Calculated properties

formula & case & theory & remark & result \\
\hline
regular O atom near the interface of amorphous SiO2 on rutile SnO2(101) & 3.7 Å into the amorphous SiO2 from interface 1, total charge +1, reaction: O-H → H on another O, sought towards the channel's middle & r2SCAN + transition-state theory with a kT/h prefactor & one path at one site in one model; a higher saddle may be missing; the reactants have a lower arrangement; not checked against measurements & lg(k$_f$/s⁻¹), ZPE-corrected, at 125 °C 6.1; lg(k$_f$/s⁻¹), ZPE-corrected, at 400 °C 9.1 \\
Be-substituted SiGe (F-43m, Si-site dopant fraction 6.25%, dopant concentration 1.5×10²¹ cm⁻³) & ordered alloy, periodic dopants in charge state q = 0, undoped lattice parameters from r2SCAN, w/o SOC & r²SCAN & not checked against measurements & number of valence-band holes per acceptor 2 \\